Computed values

Formula & Symmetry & Functional & Formation energy from the elements [eV per atom] \\
\hline
V2InC & #166 & r2SCAN meta-GGA & -0.4 \\
VPdAu & C2/c & r2SCAN meta-GGA & -0.3 \\
Zr2Co3 & Fdd2 & r2SCAN meta-GGA & -0.2 \\
Ti3AuAl2 & #65 & r2SCAN meta-GGA & -0.5 \\
Sc2PdO & #12 & r2SCAN meta-GGA & -2.0 \\
CH14CoN11O7 & I41md & r2SCAN+rVV10 & -0.4 \\
LaAg2F8 & I422 & r2SCAN meta-GGA & -2.4 \\
Mg8PdIn2 & #71 & r2SCAN meta-GGA & -0.2 \\
ZrRhZnAl & F-43m & r2SCAN meta-GGA & -0.7 \\
Rb2LiNbS4 & P-1 & r2SCAN+rVV10 & -1.4 \\
MgFe3C & #166 & r2SCAN meta-GGA & 0.1 \\
Cd2SiAs4 & #62 & r2SCAN meta-GGA & -0.2 \\
LiAl2Br8 & #12 & r2SCAN+rVV10 & -1.2 \\
Sr2PdCuP2 & P-6m2 & r2SCAN meta-GGA & -1.0 \\
Pt5AgP2 & Immm & r2SCAN meta-GGA & -0.3 \\
TlBi(SeO4)2 & #148 & r2SCAN meta-GGA & -0.9 \\